Computed values

In the lab, unstrained SiC (cubic, F-43m) shows a smallest direct gap of 6.0 eV (300 K). According to r2SCAN, 27R-SiC (-3% uniaxial strain along [1-100]) has a calculated smallest direct gap of 3.524 eV.
According to HSE06, Pd$_2$PtTi (space group Cmcm, no. 63) has a calculated energy gap of 0.0 eV.
According to HSE06, Ti3GaB (space group Cmcm) has a volume of 15 A^3/atom.
According to TM, Cd$_5$S$_2$Se$_3$ (space group R3m, no. 160) has a volume of 27 A^3/atom.
At the PBEsol level, rhombohedral Al3CuNbW (space group R3m) shows a lowest optical phonon frequency at Γ (imaginary shown as negative) of 120.9 cm-1.
At the rVV10 level, PdSe$_2$ (space group P2$_1$/c, no. 14) (+2% biaxial strain in the (001) plane, other dimensions held) shows a mean nearest-neighbour distance of 2.490 Å, a min. Pd–1NN distance of 2.524 Å and a distance from Pd to its farthest first-shell neighbor of 2.543 Å.
At the r2SCAN+rVV10 level, Al$_2$Mo$_5$TiC$_4$ (space group P3m1, no. 156) shows a ΔE$_f$ of -0.2 eV per atom.
At the r2SCAN level, Ca$_3$BaSe$_4$ (space group P6$_3$/mmc, no. 194) shows a m$_e$* of 0.54 m₀.